| formula | space group | functional | remark | hole mass (harmonic mean over directions) [m_e] |
|---|---|---|---|---|
| KInO₂ | P6₃/mmc | r2SCAN+D4 | doubtful | 1.734 |